KGa2F6 (Fm-3m) / r²SCAN, for the best-conducting or the mean polarisation / photon energy at which the interband ε2 reaches 1 for the best-conducting or the mean polarization 9.06 eV / lowest plasmon energy for the most conductive or the average polarisation 2.45 eV
ZrTiRu4Ge2 (P4/mmm, No. 123) / HSE06 / net magnetic moment μ 0.0 μB/atom
Na2MgMnF6 (R3, No. 146), (11-20) facet / r²SCAN+U / γ_surf 0.7 J m⁻²
TlNbO2F2 (Cc) / r²SCAN / r2SCAN electronic dielectric constant 3.79
In2Se3 (Cmc2_1, No. 36) / HSE06 / computed band gap Eg 0.9 eV; vs observed: In2Se3 (α): band gap 1.2 eV
ZrTiRu2Ir2Al2 (P-4m2, No. 115), temperature: 300 / r²SCAN / κL,c(300 K) from DFT (r2SCAN) + phonon BTE 14.82 W m-1 K-1
MgFe2PtO6 (R3, No. 146), double counting: following, bands: pbesol, kelvin: 600, wavelength: 633 / PBEsol+DMFT at 600 K with no U on the anions / Eg (paramagnetic, DMFT optics) 1.7 eV / reflectance at a wavelength of 633 nm from dynamical mean-field theory 22 % / DMFT absorption coefficient at 633 nm 9.4 per μm / photon energy at α = 5 × 10⁴ cm⁻¹ for an insulator in DMFT 1.8 eV / DMFT-calculated solar absorptivity at a film thickness of 200 nm 42 %
rhombohedral MoS2, gap: HSE06, wavelength: 365, period: 100, width: 30, height: 150 / an index that was given by hand (remark: with an index that was given by hand) / transmittance of the wire-grid polariser at a wavelength of 365 nm 58 % / refractive index n of the film at 365 nm 4.03 / 365 nm k value of the film 2.50
Cs2BiSb (P2_12_12_1, No. 19) / r²SCAN / volumetric mass density 4.95 g cm⁻³ / formation energy with respect to competing phases 8 meV atom⁻¹ / cohesive energy Ec 2.12 eV atom⁻¹
Cu2Be11Te12 (P3m1, No. 156), (0001) facet / r²SCAN / γ_surf 0.1 J m⁻²
CrZrV2O6 (R3, No. 146) / r²SCAN / net magnetic moment μ 0.2 μB/atom
K5AlO4 (Pbca, No. 61) / r²SCAN / bulk modulus B0 36 GPa
In2Sb2Te5 (R-3m, No. 166) / r²SCAN+rVV10 / volumetric mass density 5.98 g cm⁻³ / formation energy with respect to competing phases 16 meV atom⁻¹ / cohesive energy Ec 2.87 eV atom⁻¹
K11In(PO4)4 (P1, No. 1) / HSE06 / computed band gap Eg 4.6 eV
BeGe4O9 (Pm, No. 6) / HSE06 / net magnetic moment μ 0.0 μB/atom
SrV2O4 (C222_1, No. 20) / r²SCAN+U / largest atomic magnetic moment 1.48 μB / magnetization 0.00 T / energy advantage of parallel spin alignment over the best alternative arrangement -41 meV per magnetic atom
CdTe3 (Im-3m, No. 229) / r²SCAN / bulk modulus B0 52 GPa
ZnBeTe2 (P-4m2, No. 115), temperature: 300, mass of: Zn, mass: 9.0 / Boltzmann equation in r²SCAN+rVV10, with Zn's mass set to 9 / average lattice thermal conductivity at 300 K (BTE, r2SCAN) with the atomic mass of one element changed 36.91 W m-1 K-1 / maximum directional κL at 300 K from the r2SCAN phonon Boltzmann transport equation with one element's mass modified 38.33 W m-1 K-1 / smallest principal component of the lattice thermal conductivity tensor at 300 K from the Boltzmann transport equation with r²SCAN and a modified mass for one element 34.06 W m-1 K-1 / ratio of maximum to minimum directional lattice thermal conductivity at 300 K from the Boltzmann transport equation with r2SCAN and an altered atomic mass for one element 1.13 / κ_lat (avg., isotopically pure, 300 K, r2SCAN-BTE, mass of one element modified) 45.08 W m-1 K-1 / mean fractional linewidth ⟨Γ/ω⟩ at T = 300 K from the phonon BTE (r2SCAN, one element assigned a different mass) 0.58 %
Gd3ScO6 (Cmc2_1, No. 36) / HSE06 / computed smallest direct gap 5.23 eV
CdZnSn2As4 (I-4, No. 82), (121) facet / r²SCAN+rVV10 / γ_surf 0.8 J m⁻²
Sc3ZrSe4 (Pm-3m) / r²SCAN / volumetric mass density 5.52 g cm⁻³ / formation energy with respect to competing phases 125 meV atom⁻¹ / DOS at EF 0.64 per eV per atom
CsHgGaTe3 (C2/c, No. 15) / r²SCAN / volume per atom 39 Å³/atom
CuCd2AlSe4 (I-42m) / r²SCAN+rVV10 / shear modulus of elasticity 20 GPa / E-modulus 54 GPa
omeiite (OsAs2) (Pnnm, No. 58), (110) facet / r²SCAN / γ_surf 1.7 J m⁻²
In3SbTe3 (Cm), (010) surface / r²SCAN+rVV10 / γ_surf 0.4 J m⁻²
Sc4Ir7As6 (Im-3m, No. 229) / r²SCAN / volume per atom 16 Å³/atom
KNaTeS2 (Cmc2_1, No. 36) / r²SCAN+rVV10 / computed smallest direct gap 1.13 eV
ZnPt3O7 (Pnma, No. 62) / r²SCAN / computed band gap Eg 1.8 eV
rock-salt LaTe / r²SCAN+rVV10 / shear modulus of elasticity 24 GPa / E-modulus 64 GPa
ScAlN2 (Pna2_1, No. 33) / r²SCAN / formation energy -1.7 eV atom⁻¹
V3Cr3GeSi (Ia-3, No. 206) / r²SCAN, at 300 K with vibrations / V(300 K) from r2SCAN with phonon contributions 12.27 Å³/atom
Cs3ReO5 (P2_12_12_1, No. 19), (110) facet / r²SCAN / γ_surf 0.2 J m⁻²